PBEsol ΔSCF on r2SCAN+rVV10 geometries predicts that a B atom (in B2H5; bonded to 3 H and B, and to N of the surface; B-B 1.85 Å, B-surface N 1.59 Å) of reacted B2H6 (split into B2H5 (on N and Si) and H (on Si)) on bare β-Si3N4(0001) (coverage 0.67 per nm²) (remark: its lab check passed, but had no case like this; the surface is metastable, as it has a lower form; other products may be lower) has a core-level B 1s binding energy (from the vacuum level of the adsorbate-free surface, calibrated to one measured line) of 195.77 eV.